Compound, System, Method, Remark, ⁷¹Ga NMR quadrupolar coupling parameter C_Q [MHz]
amorphous InGaZnO4 (cooled at 270 K/ps), "Ga atom (bonded to 4 O at 1.79 to 1.87 Å), defect-free, quenched sample 4", LAK on r2SCAN geometries, such values missed their lab check; a learned potential made the glass, -17.3